At the DFT-r2SCAN level, CrAg3 (space group I4/mmm) shows a calculated VBM–CBM gap of 0.00 eV.